Calculated properties

Ba2NbTiO6 in P4/mmm, +6.75% shear strain between [100] and [001] by GGA-PBEsol → average nearest-neighbor distance ⟨d_NN⟩ 2.165 angstrom, distance from titanium to the closest atom in its first coordination shell 2.008 angstrom, longest Ti–neighbour distance in the first coordination sphere 2.018 angstrom
NaSnN in P63mc, -3% uniaxial strain along [0001], other dimensions held by GGA-PBEsol → average nearest-neighbor distance ⟨d_NN⟩ 2.285 angstrom, distance from nitrogen to the closest atom in its first coordination shell 2.195 angstrom, longest N–neighbour distance in the first coordination sphere 2.195 angstrom
GaB3N2P2 in Imm2, +1.6% biaxial strain in the (010) plane, other dimensions held by PBE+D3(BJ) → average nearest-neighbor distance ⟨d_NN⟩ 1.716 angstrom, distance from nitrogen to the closest atom in its first coordination shell 1.442 angstrom, longest N–neighbour distance in the first coordination sphere 1.684 angstrom
MoReS2Se2 in P-6m2, +1% strain along [1-100], no Poisson relaxation by PBE+D3(BJ) → average nearest-neighbor distance ⟨d_NN⟩ 2.469 angstrom, distance from molybdenum to the closest atom in its first coordination shell 2.405 angstrom, longest Mo–neighbour distance in the first coordination sphere 2.411 angstrom
zinc sulfide (ZnS) in P6_3mc, ε_biax = +2% in the (0001) plane, all other strains zero by GGA-PBEsol → average nearest-neighbor distance ⟨d_NN⟩ 2.341 angstrom, distance from sulfur to the closest atom in its first coordination shell 2.339 angstrom, longest S–neighbour distance in the first coordination sphere 2.357 angstrom
ZrTaWC3 in P-3m1, -2.4% strain along [1-100], no Poisson relaxation by GGA-PBEsol → average nearest-neighbor distance ⟨d_NN⟩ 2.187 angstrom, distance from tantalum to the closest atom in its first coordination shell 2.190 angstrom, longest Ta–neighbour distance in the first coordination sphere 2.222 angstrom
anatase hafnium oxide in I4_1/amd, +3.6% [110]/[001] shear strain by GGA-PBEsol → average nearest-neighbor distance ⟨d_NN⟩ 2.047 angstrom, distance from oxygen to the closest atom in its first coordination shell 2.047 angstrom, longest O–neighbour distance in the first coordination sphere 2.117 angstrom
Zn4InScO7 in P6_3/mmc, same cell size and shape as Zn4InGaO7 by GGA-PBE → average nearest-neighbor distance ⟨d_NN⟩ 1.986 angstrom, average Sc-site bond length (5 nearest neighbors) 2.005 angstrom
SnGeSi8C10 in Pm, +1.8% shear strain between [001] and [010] by GGA-PBEsol → average nearest-neighbor distance ⟨d_NN⟩ 1.897 angstrom, distance from carbon to the closest atom in its first coordination shell 1.852 angstrom, longest C–neighbour distance in the first coordination sphere 2.136 angstrom
ordered Ge0.5Sn0.5PbC in P3m1, same cell size and shape as GeTa2C2Sn by LDA → average nearest-neighbor distance ⟨d_NN⟩ 2.150 angstrom, first-shell ⟨d⟩ at the Pb site 2.116 angstrom
W2SiN in P4/mmm, same cell size and shape as Nb2SiN by GGA-PBE → average nearest-neighbor distance ⟨d_NN⟩ 2.398 angstrom, average W-site bond length (6 nearest neighbors) 2.410 angstrom
ScPd2In in Fm-3m, same cell size and shape as ScAg2In by GGA-PBE → average nearest-neighbor distance ⟨d_NN⟩ 2.945 angstrom, average Pd-site bond length (8 nearest neighbors) 2.945 angstrom
HfSi5N8 in I-4, on the lattice of GeSi5N8 by GGA-PBE → average nearest-neighbor distance ⟨d_NN⟩ 1.736 angstrom, average Hf-site bond length (4 nearest neighbors) 1.966 angstrom
Zn2InAlO5 in P6_3/mmc, ε_biax = +2% in the (0001) plane, all other strains zero by r²SCAN → average nearest-neighbor distance ⟨d_NN⟩ 1.966 angstrom, distance from aluminum to the closest atom in its first coordination shell 1.881 angstrom, longest Al–neighbour distance in the first coordination sphere 1.914 angstrom
iron(II) iodide (FeI2) in P-3m1, ε_biax = -4.5% in the (0001) plane, all other strains zero by rev-vdW-DF2 → average nearest-neighbor distance ⟨d_NN⟩ 2.750 angstrom, distance from iron to the closest atom in its first coordination shell 2.750 angstrom, longest Fe–neighbour distance in the first coordination sphere 2.750 angstrom
ZnIn2SnO6 in R-3, same cell size and shape as ZnIn2GeO6 by GGA-PBE → average nearest-neighbor distance ⟨d_NN⟩ 2.047 angstrom, average Sn-site bond length (6 nearest neighbors) 2.039 angstrom
SnZrO3 in R3m, +1% biaxial strain in the (0001) plane, other dimensions held by GGA-PBEsol → average nearest-neighbor distance ⟨d_NN⟩ 2.073 angstrom, distance from oxygen to the closest atom in its first coordination shell 2.034 angstrom, longest O–neighbour distance in the first coordination sphere 2.227 angstrom
Pb8S6SeTe in R-3m, -1.5% uniaxial strain along [0001], other dimensions held by GGA-PBE → average nearest-neighbor distance ⟨d_NN⟩ 3.017 angstrom, distance from sulfur to the closest atom in its first coordination shell 2.991 angstrom, longest S–neighbour distance in the first coordination sphere 3.005 angstrom
Li3Ag2F5 in Immm, ε_biax = +1.6% in the (001) plane, all other strains zero by GGA-PBEsol → average nearest-neighbor distance ⟨d_NN⟩ 2.064 angstrom, distance from silver to the closest atom in its first coordination shell 2.332 angstrom, longest Ag–neighbour distance in the first coordination sphere 2.609 angstrom
hafnium diselenide (HfSe2), two-dimensional structure by GGA-PBEsol → average nearest-neighbor distance ⟨d_NN⟩ 2.656 angstrom, thickness between the outermost atoms 3.141 angstrom, a-axis length 3.710 angstrom, average Hf-site bond length (6 nearest neighbors) 2.656 angstrom
ordered MoSSe0.25Te0.75 in P3m1, +3% [11-20]/[1-100] shear strain by PBE+D3(BJ) → average nearest-neighbor distance ⟨d_NN⟩ 2.510 angstrom, distance from selenium to the closest atom in its first coordination shell 2.525 angstrom, longest Se–neighbour distance in the first coordination sphere 2.548 angstrom
SiAl2 in P-3m1, on the lattice of GaAl2 by GGA-PBE → average nearest-neighbor distance ⟨d_NN⟩ 2.867 angstrom, average Si-site bond length (12 nearest neighbors) 2.872 angstrom
NiMn2SnO6 in R3, ε_biax = +3% in the (0001) plane, all other strains zero by GGA-PBE → average nearest-neighbor distance ⟨d_NN⟩ 2.037 angstrom, distance from oxygen to the closest atom in its first coordination shell 1.994 angstrom, longest O–neighbour distance in the first coordination sphere 2.243 angstrom
ordered Ga0.4Al0.6Sb in Imm2, ε_biax = -2.25% in the (100) plane, all other strains zero by r²SCAN → average nearest-neighbor distance ⟨d_NN⟩ 2.618 angstrom, distance from gallium to the closest atom in its first coordination shell 2.608 angstrom, longest Ga–neighbour distance in the first coordination sphere 2.632 angstrom
HfWSe4, sheet by GGA-PBEsol → average nearest-neighbor distance ⟨d_NN⟩ 2.572 angstrom, thickness between the outermost atoms 3.328 angstrom, a-axis length 3.469 angstrom, unit-cell edge length b 6.011 angstrom, average W-site bond length (6 nearest neighbors) 2.561 angstrom
ordered Sn0.1Si0.4Ge0.5 in R3m, ε_biax = +2% in the (11-20) plane, all other strains zero by GGA-PBE → average nearest-neighbor distance ⟨d_NN⟩ 2.481 angstrom, distance from tin to the closest atom in its first coordination shell 2.603 angstrom, longest Sn–neighbour distance in the first coordination sphere 2.664 angstrom
barium titanate (BaTiO3) in C222_1, +1.5% strain along [001], no Poisson relaxation by GGA-PBE → average nearest-neighbor distance ⟨d_NN⟩ 2.083 angstrom, distance from oxygen to the closest atom in its first coordination shell 1.853 angstrom, longest O–neighbour distance in the first coordination sphere 2.013 angstrom
BiSb3Se4Te2 in Pm, +2.4% biaxial strain in the (001) plane, other dimensions held by PBE+D3(BJ) → average nearest-neighbor distance ⟨d_NN⟩ 2.868 angstrom, distance from bismuth to the closest atom in its first coordination shell 2.935 angstrom, longest Bi–neighbour distance in the first coordination sphere 3.196 angstrom
NiAs-type MoN in P63/mmc, +4.5% uniaxial strain along [11-20], other dimensions held by GGA-PBEsol → average nearest-neighbor distance ⟨d_NN⟩ 2.179 angstrom, distance from nitrogen to the closest atom in its first coordination shell 2.179 angstrom, longest N–neighbour distance in the first coordination sphere 2.192 angstrom
ordered PbSe0.25S0.25Te0.5 in P4/mmm, +1.5% [001]/[110] shear strain by r²SCAN → average nearest-neighbor distance ⟨d_NN⟩ 3.164 angstrom, distance from sulfur to the closest atom in its first coordination shell 3.164 angstrom, longest S–neighbour distance in the first coordination sphere 3.168 angstrom
Mg6CdFeO8 in P4/mmm, ε_biax = +1% in the (001) plane, all other strains zero by GGA-PBE → average nearest-neighbor distance ⟨d_NN⟩ 2.123 angstrom, distance from cadmium to the closest atom in its first coordination shell 2.212 angstrom, longest Cd–neighbour distance in the first coordination sphere 2.308 angstrom
rutile-type cobalt(II) fluoride by GGA-PBEsol (remark: doubtful) → average nearest-neighbor distance ⟨d_NN⟩ 1.993 angstrom, lattice parameter c 3.167 angstrom, average Co-site bond length (6 nearest neighbors) 2.029 angstrom; vs observed: a = 4.695, c = 3.18 Å (rutile)